DFT results

When V_In in bixbyite In₂O₃ (6-coordinate In site, mean In–O bond length 2.19 Å, spin-only moments 3 μB (charge +2) and 2 μB (charge +1)) is calculated with DFT-r2SCAN (remark: the same atoms are lower as another defect; the spin is unsure; one charge would lose its carrier to a band; the host also self-traps holes; such energies were too low in their lab check), the vertical photoionisation energy for hole release from charge state +2 is 0.37 eV.
When Ir_Hf in monoclinic HfO₂ (μ_tot(q = -1) = 0 μB, μ_tot(q = -2) = 1 μB) is calculated with DFT-r2SCAN (remark: a lower electronic state was found; one charge is never the lowest (negative U); such energies were too low in their lab check), the vertical defect-to-conduction-band transition energy, initial charge -2 is 3.83 eV.